DFT results

r2SCAN+rVV10 run on amorphous InGaZnO4, reaction Zn-O + H2S → Zn-SH + H-O of one molecule with one Zn-O bond, at one 2 Å bond picked for a low transition state, with the attacked Zn bonded to 4 O, and the leaving O to 1 Ga, 2 Zn and 1 In at angles of 111°, 120° and 122° to the bond, in the product (remark: a learned potential made the glass; other bonds change too; the molecule falls apart with next to no barrier) finished: net atomic charge on the attacked Zn (Bader) = 1.26 e, Bader charge on the leaving O atom = -1.32 e, Bader charge of the sulfur from the molecule = -0.62 e, net atomic charge of the transferred H from Bader analysis = 0.66 e